DFT results

shorted FeCAP made of (001)-oriented Pca21 Hf0.5Zr0.5O2 and Pd(110) electrodes, ordered alloy, 8 cation layers thick, Pd (fcc) strained to the film's in-plane lattice, single-domain state, abrupt interfaces, polarization zero at cubic fluorite, layer 1 on the negative bound-charge side / r²SCAN+rVV10 (remark: not checked against measurements; an electrode reconstructed) / layer-averaged cation Bader charge (cation layer 1): 2.61 e / layer-averaged cation Bader charge (cation layer 2): 2.67 e / layer-averaged cation Bader charge (cation layer 3): 2.67 e / layer-averaged cation Bader charge (cation layer 4): 2.67 e / layer-averaged cation Bader charge (cation layer 5): 2.67 e / layer-averaged cation Bader charge (cation layer 6): 2.67 e
H diffusion along the Σ5(310)[001] symmetric tilt GB in bcc Mo / RPBE (remark: the same calculation in r2SCAN missed its lab check) / segregation energy referenced to the solute's lowest-energy site in bulk Mo (negative values favor segregation): -0.74 eV
amorphous In-Zn oxide (In:Zn = 1:2), O atom (neighbours Zn at 2.07 Å (which has 3 O), Zn at 2.07 Å (4 O), Zn at 2.11 Å (5 O), Zn at 2.13 Å (5 O), Zn at 2.32 Å (5 O); 2.67 Å from the defect) at an O vacancy (charge 0; the missing O was bonded to 4 Zn; nearest metals Zn at 1.4 Å, Zn at 1.6 Å, Zn at 1.7 Å, Zn at 2.3 Å and Zn at 3.1 Å) / LAK with a full core hole on r²SCAN geometries (remark: such values missed their lab check; a learned potential made the glass) / ΔE_onset (O K-edge XAS, relative to the same atom without the defect): -0.30 eV / centre-of-gravity shift of the O K-edge absorption spectrum with respect to the same atom in the defect-free cell: 0.01 eV
4H-SiC with SiO2 films on its polar faces, Si atom (bonded to 3 C at 1.87 to 1.98 Å; 1.9 Å from the defect's centre; 3.1 Å into the 4H-SiC from the interface at the Si face (0001) of 4H-SiC) at a C vacancy (charge 0; 1.3 Å into the 4H-SiC from the interface at the Si face (0001) of 4H-SiC) in a stack / HSE06 (remark: one small model of the interface; atoms move off their sites) / ground-state intrinsic atomic orbital (IAO) charge on the silicon atom: 0.70 e
tin-doped Hf0.5Zr0.5O2, antipolar orthorhombic phase (Pbca), dopant concentration 6.25% of cation sites, epitaxially strained to the (111) plane of the polar phase at 0% biaxial strain, in its own lowest-energy orientation, single Hf15Zr15Sn2O64 SQS / r²SCAN+rVV10 (remark: not checked against measurements) / energy above the polar Pca2_1 film: -14.4 meV per formula unit
ZrC (zirconium(IV) carbide) [Fm-3m], Ge_Zr center / optB86b-vdW on r²SCAN geometries (remark: not checked against measurements) / solution energy of Ge relative to bulk Ge and bulk Zr: 6.58 eV
α-In2Se3-type monolayer of Al2Se3 at the transition state of uniform reversal with its dipole like the polar form's, 4-coordinated metal at the bottom, 6-coordinated metal on top, out-of-plane field D/ε0, positive up, clamped ions / LDA (remark: not checked against measurements) / energy difference E − E(polar) under a -2 V/nm external field: 75.18 meV per 5-atom cell / energy difference E − E(polar) under a -1 V/nm external field: 70.87 meV per 5-atom cell / energy difference E − E(polar) under a -0.4 V/nm external field: 68.32 meV per 5-atom cell / energy difference E − E(polar) under a 0 V/nm external field: 66.63 meV per 5-atom cell / energy difference E − E(polar) under a 0.4 V/nm external field: 64.95 meV per 5-atom cell / energy difference E − E(polar) under a 1 V/nm external field: 62.45 meV per 5-atom cell
amorphous SiO2 with an orthorhombic Hf0.5Zr0.5O2(100) overlayer, Hf atom (bonded to 7 O at 1.99 to 2.61 Å and 1 F at 2.17 Å; bonded to the added F; 0.7 Å into the orthorhombic Hf0.5Zr0.5O2 from the interface) at an O vacancy with added F (charge +1; 0.7 Å into the orthorhombic Hf0.5Zr0.5O2 from the interface) in a stack / PBEsol ΔSCF on HSE06 geometries (remark: atoms' shifts narrowly missed their lab check; one small model of the interface; the alloy is an ordered stand-in; the frozen core made Hf's shifts 21% too large in test molecules) / Hf 4f core-level shift relative to the same atom in the defect-free structure: 0.69 eV / Hf 4f initial-state shift referenced to the same atom without the defect: 0.70 eV / ΔE_B^final(Hf 4f), screening term only, vs. the same atom without the defect: -0.01 eV
(0001) surface of β-Si3N4 with NH2 and NH coverages of 6.0 and 6.0 nm⁻², Si atom (in Cl2H3N2Si; bonded to N and 2 Cl, and to N of the surface) of the adsorbed product of the step N-SiCl3* + N2H4 → N-SiCl2(NHNH2)* + HCl (earlier: SiCl4 binds at N-H and loses Cl as HCl), surface coverage 0.67 nm⁻² / HSE06 ΔSCF on r²SCAN+rVV10 geometries (remark: not checked against measurements; the product may have lower forms) / Si 2p3/2 binding energy shift relative to Si bonded to 4 Cl in gas-phase SiCl4: -3.49 eV
bixbyite indium sesquioxide, (N_O + Al_In) complex, charge +2, spin 1/2, on the In site with 6 O at a mean 2.19 Å, about C1 symmetry, nucleus: In with 6 O at 2.10 to 2.28 Å, 3.18 Å from the atom with the most spin / HSE06 (remark: the isotropic part lacks core polarization) / smallest-magnitude principal component of the indium-115 hyperfine interaction: 40.5 MHz / indium-115 hyperfine tensor eigenvalue with the second-largest absolute value: 40.7 MHz / ¹¹⁵In hyperfine A-tensor eigenvalue with the largest absolute value: 54.1 MHz
amorphous In-Ga-Zn-O (In:Ga:Zn = 1:3:6), O atom (bonded to 2 Ga and 2 Zn; 2.95 Å from the defect) at interstitial H (charge +1; as a hydroxyl; nearest metals Zn at 2.5 Å, Ga at 2.7 Å, In at 2.8 Å, Zn at 3.0 Å and Zn at 3.1 Å) / r2SCAN (remark: such values missed their lab check; a learned potential made the glass; the sign means little, as η is near 1) / ¹⁷O quadrupolar coupling constant C_Q: -3.38 MHz / EFG asymmetry parameter η: 0.95
low-cristobalite SiO2(101) carrying 4.9 single silanol (≡Si–OH) sites per nm², etch step (*O)SiCl3 + HCl(g) + H2O(g) → *OH + H2O(g) + SiCl4(g) (HCl breaking the last Si-O back bond, with H2O as the proton's relay; once the site has reacted with 2 HCl), supercell cross-section 1.63 nm² / HSE06-D3(BJ)//r²SCAN+rVV10 (remark: r2SCAN+rVV10 missed its lab check on barriers; a higher saddle may lie on the way; the saddle covers only a later part of the step; the saddle covers only part of the step) / energy of the transition state with respect to the infinitely separated reactants: 0.80 eV / E(TS) − E(adsorbed products): 1.33 eV